r²SCAN+rVV10 predicts that a free-standing HfO₂ slab (parent phase: polar orthorhombic Pca21, orientation: (001), cation layers: 6) (polar axis c, at -3% biaxial strain, with 1 × (OH⁻ added on the positive face and H⁺ added on the negative face) per 25 Å² cell) (remark: not checked against measurements) has a percentage change from bulk in the separation of cation layers 1 and 2 (labelled from the positively polarised face) of -2.9 %, a percentage change from bulk in the separation of cation layers 2 and 3 (labelled from the positively polarised face) of -0.2 %, a percentage change from bulk in the separation of cation layers 3 and 4 (labelled from the positively polarised face) of -0.2 %, a percentage change from bulk in the separation of cation layers 4 and 5 (labelled from the positively polarised face) of 0.3 % and a percentage change from bulk in the separation of cation layers 5 and 6 (labelled from the positively polarised face) of -0.6 %.